Calculated properties

| Formula | Case | Functional | Remark | O 1s BE shift (initial state only) vs. mean O BE of the defect-free film [eV] | Initial-state O 1s core-level binding energy shift relative to the same atom in the defect-free structure [eV] |
|---|---|---|---|---|---|
| low-density a-InGaZnO₄ (ρ = 5.24 g/cm³) | O atom (bonded to 2 In and 2 Zn; 2.54 Å from the defect) at an O vacancy (charge +2; the missing O was bonded to 1 In, 1 Ga and 1 Zn; nearest metals In at 2.2 Å, Zn at 2.7 Å, Ga at 2.8 Å, Zn at 3.0 Å and Zn at 3.2 Å) | DFT (r2SCAN) | not checked against measurements; a learned potential made the glass; without the cell's charged background, about 0.2 eV higher per unit of positive charge; with the core hole its sign may differ | 0.26 | 0.46 |